First-principles data

r²SCAN run on monoclinic Nb1 Ni3 Si2 (space group No. 12) finished: average QTAIM atomic volume of Nb = 14.2 Å^3, average QTAIM atomic volume of Ni = 12.1 Å^3, average QTAIM atomic volume of Si = 12.0 Å^3
r²SCAN run on La2YAg5 (space group I4/mmm) finished: average QTAIM atomic volume of La = 24.5 Å^3, average QTAIM atomic volume of Y = 16.4 Å^3, average QTAIM atomic volume of Ag = 25.6 Å^3
r²SCAN run on monoclinic Ca1 Nb3 O8 (space group No. 8) finished: average QTAIM atomic volume of Ca = 11.9 Å^3, average QTAIM atomic volume of Nb = 10.1 Å^3, average QTAIM atomic volume of O = 15.8 Å^3
r²SCAN run on hexagonal ordered Hf0.5Ti0.5As (space group No. 186) finished: average QTAIM atomic volume of Hf = 14.0 Å^3, average QTAIM atomic volume of Ti = 10.5 Å^3, average QTAIM atomic volume of As = 24.8 Å^3
r²SCAN run on tetragonal Au4 Ga3 La2 Sn1 (space group No. 115) finished: average QTAIM atomic volume of La = 22.8 Å^3, average QTAIM atomic volume of Au = 25.4 Å^3, average QTAIM atomic volume of Ga = 16.2 Å^3, average QTAIM atomic volume of Sn = 21.7 Å^3
r²SCAN run on monoclinic Ba3 In2 Pt1 (space group No. 15) finished: average QTAIM atomic volume of Ba = 33.3 Å^3, average QTAIM atomic volume of Pt = 39.8 Å^3, average QTAIM atomic volume of In = 42.4 Å^3
r²SCAN run on tetragonal Co4 In5 Ni1 (space group No. 123) finished: average QTAIM atomic volume of Ni = 13.8 Å^3, average QTAIM atomic volume of Co = 13.9 Å^3, average QTAIM atomic volume of In = 16.5 Å^3
r²SCAN run on cubic Al1 Cu1 (space group No. 198) finished: average QTAIM atomic volume of Cu = 18.2 Å^3, average QTAIM atomic volume of Al = 8.5 Å^3
r²SCAN run on orthorhombic Zn3 Zr5 (space group No. 65) finished: average QTAIM atomic volume of Zr = 18.6 Å^3, average QTAIM atomic volume of Zn = 21.3 Å^3
r²SCAN run on orthorhombic Au1 Cu1 La2 Mg4 (space group No. 38) finished: average QTAIM atomic volume of La = 27.7 Å^3, average QTAIM atomic volume of Mg = 13.5 Å^3, average QTAIM atomic volume of Cu = 39.3 Å^3, average QTAIM atomic volume of Au = 44.3 Å^3
r²SCAN run on tetragonal Ag4 Mg1 Y5 (space group No. 123) finished: average QTAIM atomic volume of Y = 18.4 Å^3, average QTAIM atomic volume of Mg = 28.3 Å^3, average QTAIM atomic volume of Ag = 31.3 Å^3
r²SCAN run on tetragonal Ge2 Nb1 Ti1 Y2 (space group No. 115) finished: average QTAIM atomic volume of Y = 17.2 Å^3, average QTAIM atomic volume of Ti = 12.7 Å^3, average QTAIM atomic volume of Nb = 20.5 Å^3, average QTAIM atomic volume of Ge = 29.4 Å^3
r2SCAN+rVV10 run on C32H26N2O2S4 (space group P-1) finished: average QTAIM atomic volume of C = 9.6 Å^3, average QTAIM atomic volume of H = 6.5 Å^3, average QTAIM atomic volume of O = 18.3 Å^3, average QTAIM atomic volume of N = 10.5 Å^3, average QTAIM atomic volume of S = 28.2 Å^3
r2SCAN+U run on triclinic Mn1 O24 P6 Ti5 (space group No. 1) finished: average QTAIM atomic volume of Mn = 10.0 Å^3, average QTAIM atomic volume of Ti = 8.5 Å^3, average QTAIM atomic volume of P = 2.8 Å^3, average QTAIM atomic volume of O = 15.4 Å^3
r²SCAN run on orthorhombic Al9 Ca3 Zn2 (space group No. 71) finished: average QTAIM atomic volume of Ca = 14.0 Å^3, average QTAIM atomic volume of Zn = 21.5 Å^3, average QTAIM atomic volume of Al = 21.2 Å^3
r2SCAN+rVV10 run on orthorhombic ordered LaAs0.25P0.75 (space group No. 65) finished: average QTAIM atomic volume of La = 22.5 Å^3, average QTAIM atomic volume of As = 34.8 Å^3, average QTAIM atomic volume of P = 33.3 Å^3
r²SCAN run on tetragonal Cu1 F7 K3 (space group No. 127) finished: average QTAIM atomic volume of K = 18.8 Å^3, average QTAIM atomic volume of Cu = 6.3 Å^3, average QTAIM atomic volume of F = 14.6 Å^3
r²SCAN run on Y2CoGa3 (space group Cm) finished: average QTAIM atomic volume of Y = 16.1 Å^3, average QTAIM atomic volume of Co = 18.7 Å^3, average QTAIM atomic volume of Ga = 22.0 Å^3
r²SCAN run on tetragonal Mg1 Rh2 Y3 (space group No. 123) finished: average QTAIM atomic volume of Y = 17.0 Å^3, average QTAIM atomic volume of Mg = 27.1 Å^3, average QTAIM atomic volume of Rh = 28.8 Å^3
r2SCAN+U run on CaCo2O2(PO4)2 (space group Fddd) finished: average QTAIM atomic volume of Ca = 11.9 Å^3, average QTAIM atomic volume of Co = 7.3 Å^3, average QTAIM atomic volume of P = 2.7 Å^3, average QTAIM atomic volume of O = 12.7 Å^3
r²SCAN run on IrPd2Al3 (space group P4/mmm) finished: average QTAIM atomic volume of Ir = 24.2 Å^3, average QTAIM atomic volume of Pd = 21.3 Å^3, average QTAIM atomic volume of Al = 5.6 Å^3
r2SCAN+rVV10 run on monoclinic P4 Sb1 Sr8 (space group No. 12) finished: average QTAIM atomic volume of Sr = 28.9 Å^3, average QTAIM atomic volume of Sb = 87.7 Å^3, average QTAIM atomic volume of P = 52.8 Å^3
r2SCAN+rVV10 run on C14H24AuKN2O6S2 (space group P-1) finished: average QTAIM atomic volume of K = 19.4 Å^3, average QTAIM atomic volume of Au = 29.0 Å^3, average QTAIM atomic volume of C = 7.9 Å^3, average QTAIM atomic volume of O = 13.0 Å^3, average QTAIM atomic volume of N = 21.8 Å^3, average QTAIM atomic volume of H = 6.9 Å^3
r2SCAN+rVV10 run on monoclinic Ba6 Br3 Cl1 Ge2 (space group No. 12) finished: average QTAIM atomic volume of Ba = 31.6 Å^3, average QTAIM atomic volume of Ge = 50.7 Å^3, average QTAIM atomic volume of Br = 43.5 Å^3, average QTAIM atomic volume of Cl = 35.4 Å^3
r2SCAN+rVV10 run on triclinic C26H26Cl4P2W (space group No. 2) finished: average QTAIM atomic volume of W = 13.7 Å^3, average QTAIM atomic volume of C = 11.7 Å^3, average QTAIM atomic volume of P = 11.0 Å^3, average QTAIM atomic volume of H = 6.6 Å^3, average QTAIM atomic volume of Cl = 29.8 Å^3
r²SCAN run on tetragonal Pd2 Sn1 Zr2 (space group No. 127) finished: average QTAIM atomic volume of Zr = 14.3 Å^3, average QTAIM atomic volume of Pd = 21.6 Å^3, average QTAIM atomic volume of Sn = 24.8 Å^3
r²SCAN run on Hf3MnCo8 (space group R3m) finished: average QTAIM atomic volume of Hf = 13.4 Å^3, average QTAIM atomic volume of Mn = 12.7 Å^3, average QTAIM atomic volume of Co = 13.3 Å^3
r²SCAN run on MgHfO3 (space group Cmcm) finished: average QTAIM atomic volume of Mg = 5.6 Å^3, average QTAIM atomic volume of Hf = 9.7 Å^3, average QTAIM atomic volume of O = 14.5 Å^3
r²SCAN run on trigonal F6 Os1 Rb2 (space group No. 164) finished: average QTAIM atomic volume of Rb = 24.0 Å^3, average QTAIM atomic volume of Os = 11.9 Å^3, average QTAIM atomic volume of F = 14.5 Å^3
r2SCAN+rVV10 run on CsCaIBr2 (space group I4/mcm) finished: average QTAIM atomic volume of Cs = 40.3 Å^3, average QTAIM atomic volume of Ca = 13.8 Å^3, average QTAIM atomic volume of I = 53.1 Å^3, average QTAIM atomic volume of Br = 42.3 Å^3
r²SCAN run on tetragonal Al1 Mn2 Pt9 (space group No. 123) finished: average QTAIM atomic volume of Mn = 9.6 Å^3, average QTAIM atomic volume of Pt = 17.1 Å^3, average QTAIM atomic volume of Al = 5.1 Å^3
r²SCAN run on tetragonal Co2 Zn1 Zr3 (space group No. 123) finished: average QTAIM atomic volume of Zr = 15.2 Å^3, average QTAIM atomic volume of Co = 18.9 Å^3, average QTAIM atomic volume of Zn = 19.5 Å^3